At the r2SCAN+rVV10 level, the reaction Si-O + HF → Si-F + H-O of one molecule with one Si-O bond in low-density a-SiO2 (breaking one 1.62 Å bond, chosen for its low saddle-point energy, between an attacked Si with 4 O ligands and a leaving O linking 2 Si at an angle of 129°) (remark: this method missed its lab check on reaction energies; the glass is a bond-switching model; the attacked bond doesn't fully break) shows a Δ_rE relative to the infinitely separated molecule and glass, negative if exoergic of -0.09 eV.

According to rev-vdW-DF2, CH3C(O)CHCCH2* → CH3C(CH)O* + CH2C* on Si-terminated NiSi2(111) (remark: not checked against measurements) has a ΔE_rxn (species adsorbed separately) of 0.66 eV.

At the optB88-vdW//rev-vdW-DF2 level, Al(C2H5)2* → Al(C2H5)* + C2H5* on Al-terminated Al3Ti(110) (remark: this method puts whole depositions too far uphill) shows a ΔE_rxn (species adsorbed separately) of 0.05 eV.

According to rev-vdW-DF2, HCOOH* + O* -> HCOO* + OH* on W (110) (remark: not checked against measurements) has a ΔE_rxn (species adsorbed separately) of 0.19 eV.

At the RPBE//r2SCAN+rVV10 level, the reaction PhCOOH → C7H5O2* + H* (by C-H scission; PhCOOH = benzoic acid) on bare Ru(0001) surface (surface cell area 1.01 nm²) (remark: not checked against measurements) shows an energy change of reaction from isolated reactants to adsorbed products of -0.03 eV.

At the optB88-vdW//rev-vdW-DF2 level, the dissociation of adsorbed CH2CHCH2 into adsorbed CH2CHCH and H on Co/Si-terminated CoSi(100) at a preadsorbed Si coverage of 13.7 nm⁻² (supercell area of 1.17 nm²) (remark: not checked against measurements; the surface itself rearranges; the layer rearranges into a higher form than its reference, and a lower one may exist) shows a ΔE_rxn (species adsorbed separately) of 0.03 eV.

According to optB88-vdW//rev-vdW-DF2, the reaction Ta(NH)Br3* → Ta(NH)Br2* + Br* on N-terminated ε-TaN(10-11) (remark: this method puts whole depositions too far uphill) has a ΔE_rxn (species adsorbed separately) of -1.17 eV.

At the optB88-vdW//r2SCAN+rVV10 level, the reaction [C6H6N]* + MoOCl4 → Cl* + [C6H6N]MoOCl3 at a full inhibitor layer of aniline (bound by aniline + OH* → C6H6N* + H2O; 4.5 per nm²) on amorphous Al2O3 with 7.2 OH per nm² (1.11 nm² cell) (remark: not checked against measurements; in the adsorbed product the ligand only bridges to the surface; one patch of a glass that a learned potential made; the slab has a lower form) shows an energy change of reaction from isolated reactants to adsorbed products of 2.38 eV.

At the RPBE//rev-vdW-DF2 level, decomposition of adsorbed CNH2 to adsorbed NH2 and adsorbed atomic carbon on N/Ti-terminated TiN(100) (remark: not checked against measurements) shows a ΔE_rxn (species adsorbed separately) of 0.07 eV.

At the optB88-vdW//rev-vdW-DF2 level, the reaction SiHCl* → SiH* + Cl* on Si-terminated hexagonal MoSi2(10-11) (remark: not checked against measurements) shows a ΔE_rxn (species adsorbed separately) of -0.41 eV.

According to rev-vdW-DF2//r2SCAN+rVV10, the reaction O-H* + HfCl4 → O-HfCl3* + HCl at a full inhibitor layer of acetic acid (bound by AcOH + OH* → C2H3O2* + H2O; 3.9 per nm²), less one molecule per cell, on amorphous Ta2O5 with 4.7 OH/nm² (surface cell area 1.27 nm²) (remark: not checked against measurements; one patch of a glass that a learned potential made; other bonds change too; the slab has a lower form) has an energy change of reaction from isolated reactants to adsorbed products of -1.55 eV and a ΔE, separated reactants → separated products of -1.18 eV.

At the r2SCAN on r2SCAN+rVV10 geometries level, the reaction Si-O + H2O → Si-OH + H-O of one molecule with one Si-O bond in Si2N2O (amorphous) (at one 1.67 Å bond in a bridge with Si–O–Si angle 89°, chosen for an energetically low product, nearest neighbours 2 O and 2 N for the attacked Si and 2 Si for the leaving O) (remark: the same calculation in r2SCAN+rVV10 missed its lab check on reaction energies; a learned potential made the glass; other bonds change too) shows a Δ_rE relative to the infinitely separated molecule and glass, negative if exoergic of -0.66 eV.

According to r2SCAN+rVV10//rev-vdW-DF2, the dissociation of adsorbed MoO2I into adsorbed MoO2 and I on Mo(110) (remark: this method puts whole depositions too far uphill; a bond is so stretched that an adsorbate may be little more than its pieces) has a ΔE_rxn (species adsorbed separately) of -0.19 eV.

At the HSE06-D3(BJ)//r2SCAN+rVV10 level, the reaction O-H* + O-Hf(NMe2)3* → (O)2Hf(NMe2)2* + HNMe2 (later ligand exchange; following O-H* + Hf(NMe2)4 → O-Hf(NMe2)3* + HNMe2; the grafted Hf is bonded to two O and one OH of the surface) on hydroxylated monoclinic HfO2(001) with 7.6 bridging OH/nm² (1.06 nm² supercell) (remark: not checked against measurements) shows an energy of reaction to the separated products of 0.52 eV, a reaction energy, final state = products on the surface before desorption of -0.74 eV and a desorption energy E_des (gaseous product) of 1.25 eV.

At the optB88-vdW//rev-vdW-DF2 level, the reaction AlCpI2* → AlI2* + (Cp)* on Al/Rh-terminated RhAl(110) (remark: this method puts whole depositions too far uphill; a pose with a barely broken bond is lower) shows a ΔE_rxn (species adsorbed separately) of 0.02 eV.

According to RPBE//rev-vdW-DF2, the reaction NiCl2* + SiI3* → NiCl* + SiClI3* on Ni-terminated δ-Ni2Si(100) (axes b < a < c) (remark: this method puts whole depositions too far uphill) has a ΔE_rxn (species adsorbed separately) of 1.16 eV.

According to r2SCAN+rVV10//rev-vdW-DF2, CH3NH2(a) → CH2NH2(a) + H(a) on the Al-terminated (100) face of RuAl (remark: not checked against measurements; the program warned about an electronic state) has a ΔE_rxn (species adsorbed separately) of 0.27 eV.

According to RPBE//rev-vdW-DF2, IrF2* + H* -> IrF* + HF* on Ir (211) (remark: this method puts whole depositions too far uphill) has a ΔE_rxn (species adsorbed separately) of -0.16 eV.

At the HSE06-D3(BJ)//r2SCAN+rVV10 level, the etch step (*Ge)2SiCl2 + HCl(g) → (*Ge)SiCl3 + *GeH (HCl breaking the Si-Ge back bond; once the site has reacted with 1 Cl2) on Si0.5Ge0.5(100)-(2×1):Cl (one Cl per dimer atom) (at the silicon atom that originally has 2.03 and 2.09 Å Si-Cl bonds and 2.37 and 2.43 Å Si-Ge bonds, losing the 2.37 Å bond, 1.22 nm² per cell) (remark: not checked against measurements; includes the strain of a crowded layer; one random arrangement of the alloy; other bonds change too) shows an energy of reaction (infinitely separated reactants to product) of 0.13 eV.

At the RPBE//rev-vdW-DF2 level, the reaction Al(C2H5)2(Cp)* → Al(C2H5)(Cp)* + C2H5* on Al/Co-terminated CoAl(110) (remark: this method puts whole depositions too far uphill) shows a ΔE_rxn (species adsorbed separately) of -0.37 eV.

At the optB88-vdW//rev-vdW-DF2 level, the reaction AlH(acac)* → AlH* + acac* on Al/Ir-terminated IrAl(110) (acac: acetylacetonate) (remark: this method puts whole depositions too far uphill; a bond is so stretched that an adsorbate may be little more than its pieces) shows a ΔE_rxn (species adsorbed separately) of 1.54 eV.

At the rev-vdW-DF2 level, the reaction Ni(CH3C(O)CC(CH3)O)(acac)* → Ni(acac)* + CH3C(O)CC(CH3)O* on Al/Ni-terminated NiAl(110) (acac: acetylacetonate) (remark: this method puts whole depositions too far uphill) shows a ΔE_rxn (species adsorbed separately) of 0.19 eV.

According to r2SCAN+rVV10//rev-vdW-DF2, the dissociation of adsorbed Zn(C2H5)F into adsorbed Zn(C2H5) and F on Rh(111) (remark: this method puts whole depositions too far uphill; the slab's lower magnetic state isn't used) has a ΔE_rxn (species adsorbed separately) of 0.18 eV.

At the r2SCAN+rVV10//rev-vdW-DF2 level, CH3CHCH3* dissociation to CH3CCH3* and H* on C54-phase TiSi2(131) with mixed Si/Ti termination (indexed with a < b < c) (remark: not checked against measurements) shows a ΔE_rxn (species adsorbed separately) of 0.25 eV.